{"compound": "tetragonal Au2Sc2Ca", "space_group": "P4/mbm", "method": "r²SCAN", "DOS at EF with SOC [per eV per atom]": 0.80}
{"compound": "C18H4F10N2O", "space_group": "P1", "method": "r2SCAN+rVV10", "2p orbital population per C atom (occupied states)": 2.4, "occupied C 2p band center relative to the valence band maximum [eV]": -5.98, "1s orbital population per H atom (occupied states)": 0.7, "occupied H 1s band center relative to the valence band maximum [eV]": -6.78, "2p orbital population per O atom (occupied states)": 4.1, "occupied O 2p band center relative to the valence band maximum [eV]": -5.95}
{"compound": "tetragonal Pt16La7", "space_group": "I-42m", "method": "r²SCAN", "shortest Pt–Pt distance [Å]": 2.67, "shortest La–Pt distance [Å]": 3.03}
{"compound": "orthorhombic SnAgSr", "space_group": "Imm2", "method": "r²SCAN", "L* (CIELAB colour)": 79, "redness (a*)": -3, "b*": 1, "CIE 1976 a,b chroma": 3}